DFT results

## LiSiNO [No. 160]
DFT (r2SCAN) results
theoretical VBM–CBM gap: 4.76 eV

## WOCl4 [I4], -1% biaxial strain in the (001) plane
HSEsol results
theoretical VBM–CBM gap: 2.85 eV

## magnesium lead selenide (MgPbSe2) [No. 31]
hybrid DFT (HSE06) results
theoretical VBM–CBM gap: 1.62 eV

## indium niobium oxide (InNbO3) [No. 160]
hybrid DFT (HSE06) results
theoretical VBM–CBM gap: 1.52 eV

## Al2BAs3 [No. 156], +1% (0001) biaxial strain
B3PW91 results
theoretical VBM–CBM gap: 1.54 eV

## AuGaSeTe [No. 9]
hybrid DFT (HSE06) results
remark: doubtful: it relaxed to a cell whose proportions differ from the given one's by over 8%
theoretical VBM–CBM gap: 1.00 eV

## manganese osmium silicide (Mn2OsSi) [No. 47], -1.2% (100) biaxial strain
PBEsol+SOC results
remark: doubtful
theoretical VBM–CBM gap: 0.00 eV

## Sr3InO [Pm-3m], -2% biaxial strain in the (001) plane
hybrid DFT (HSE06) results
theoretical VBM–CBM gap: 0.00 eV

## tantalum tungsten nitride (Ta5W3N8) [No. 12]
r2SCAN+SOC results
theoretical VBM–CBM gap: 0.00 eV

## Al3P2As [No. 31]
SCAN results
theoretical VBM–CBM gap: 1.61 eV

## lead zinc selenide (Pb3ZnSe4) [No. 123]
DFT (PBEsol) results
theoretical VBM–CBM gap: 0.00 eV

## cesium gold chloride (Cs2AuCl) [No. 63]
hybrid DFT (HSE06) results
theoretical VBM–CBM gap: 0.94 eV